## Pt3Al in I4/mcm, Mg substituting for Al, 25% Mg
r²SCAN results
density of states within about 0.4 eV of the Fermi energy: 0.612 states/eV per atom

## Cu₄Ga₃SnSr₂ in #115, point defect Pd_Cu (site 3 of 3), x_Pd = 25%
WC results
density of states within about 0.4 eV of the Fermi energy: 0.474 states/eV per atom

## Mg4Pd3 in R-3, neutral Mg vacancy (next to 7 Mg and 7 Pd), 28-atom cell
SOGGA results
remark: doubtful: a label or description may not fit the structure that was computed
density of states within about 0.4 eV of the Fermi energy: 0.398 states/eV per atom

## Ta6NbN7 in Pm, Ti substituting for Ta (site 2 of 3), 1 in 12
HSE06 results
density of states within about 0.4 eV of the Fermi energy: 0.208 states/eV per atom

## MnS2 in Pm, neutral Cu interstitial, 24-atom cell
r2SCAN+rVV10 results
density of states within about 0.4 eV of the Fermi energy: 0.346 states/eV per atom
spin polarisation of the electronic states near the Fermi level: 12.70 %
net μ_spin per cell: 0.603 Bohr magnetons
maximum local spin moment: 3.360 Bohr magnetons

## Hf3Ti2C5 in C2/m, Ag substituting for Ti, 1 in 6
optB88-vdW results
density of states within about 0.4 eV of the Fermi energy: 0.246 states/eV per atom

## Nb₃ReSe₈, ultrathin sheet
r²SCAN results
density of states within about 0.4 eV of the Fermi energy: 0.222 states/eV per atom
spin polarisation of the electronic states near the Fermi level: -19.05 %
maximum local spin moment: 0.658 Bohr magnetons

## AlTa₆W₅ in #12, point defect Zr_W (site 3 of 3), substituted fraction x = 1/10
r²SCAN results
density of states within about 0.4 eV of the Fermi energy: 0.711 states/eV per atom

## NbAu2 in Cmcm, Li substituting for Au, 1 in 24
r2SCAN+SOC results
density of states within about 0.4 eV of the Fermi energy: 0.556 states/eV per atom

## AlIn₄N₃P₂ in #160, point defect C_N (next to 4 In), x_C = 16.7%
PBEsol results
density of states within about 0.4 eV of the Fermi energy: 0.145 states/eV per atom

## fcc Pt
LDA results
density of states within about 0.4 eV of the Fermi energy: 1.540 states/eV per atom

## ordered Ba₀.₅Sr₀.₂₅Ca₀.₂₅ in #216
HSEsol results
density of states within about 0.4 eV of the Fermi energy: 1.214 states/eV per atom

## Pt₅Rh₆Ta in #65, point defect Au_Pt (site 2 of 3), substituted fraction x = 1/15
r2SCAN+SOC results
density of states within about 0.4 eV of the Fermi energy: 1.066 states/eV per atom

## Au₇BaPd₅ in #5
vdW-DF2 results
density of states within about 0.4 eV of the Fermi energy: 0.487 states/eV per atom

## V4MnIr5 in P4/mmm, Ta substituting for V (site 2 of 2), 12.5% Ta
GAM results
density of states within about 0.4 eV of the Fermi energy: 1.059 states/eV per atom
spin polarisation of the electronic states near the Fermi level: 3.82 %

## Co₄MoNb in #166, neutral point defect V_Mo, 36-atom supercell
PBEsol results
density of states within about 0.4 eV of the Fermi energy: 1.380 states/eV per atom
spin polarisation of the electronic states near the Fermi level: -1.87 %
net μ_spin per cell: 1.512 Bohr magnetons
maximum local spin moment: 0.634 Bohr magnetons